Calculated properties

r2SCAN meta-GGA gives an O atom (bonded to 1 In and 3 Zn; to 1 In, 1 Ga and 2 Zn without the defect; 2.29 Å from the defect) at an O vacancy (charge 0; the missing O was bonded to 1 In, 1 Ga and 2 Zn; nearest metals Zn at 1.7 Å, Zn at 1.7 Å, Ga at 1.7 Å, In at 2.4 Å and In at 3.4 Å) in amorphous InGaZnO4 (cooled at 270 K/ps) (remark: such values missed their lab check; a learned potential made the glass; includes a lasting rearrangement of the glass) an electric quadrupole coupling constant C_Q of the O-17 nucleus of 3.64 MHz and a η_Q of 0.56. LAK on r2SCAN geometries predicts that an O atom (bonded to 3 Ga at 1.85 to 1.96 Å) in amorphous In-Ga mixed oxide with a molar In-to-Ga ratio of 1:2 (defect-free, quenched sample 1) (remark: such values missed their lab check; a learned potential made the glass) has an electric quadrupole coupling constant C_Q of the O-17 nucleus of 3.77 MHz. LAK on r2SCAN geometries predicts that an O atom (neighbours Ga at 1.83 Å (which has 4 O), Ga at 1.86 Å (3 O), In at 2.21 Å (6 O); 2.3 Å from the defect) at an O vacancy (charge 0; the missing O was bonded to 3 Ga; nearest metals Ga at 1.6 Å, Ga at 1.7 Å, Ga at 2.4 Å, Ga at 2.8 Å and Ga at 3.2 Å) in amorphous mixed oxide of indium, gallium and zinc in the atomic proportions 1:4:1 (remark: such values missed their lab check; a learned potential made the glass) has an electric quadrupole coupling constant C_Q of the O-17 nucleus of 6.75 MHz and a η_Q of 0.30. HSE06 on r2SCAN geometries predicts that an O atom (bonded to 1 In and 3 Zn; 3.42 Å from the defect) at an O vacancy (charge 0; the missing O was bonded to 1 In and 3 Zn; nearest metals Zn at 1.8 Å, Zn at 1.8 Å, Zn at 1.8 Å, In at 2.2 Å and Zn at 3.1 Å) in amorphous In-Zn mixed oxide with a molar In-to-Zn ratio of 1:3 (remark: such values missed their lab check; a learned potential made the glass; includes a lasting rearrangement of the glass) has an electric quadrupole coupling constant C_Q of the O-17 nucleus of 3.87 MHz.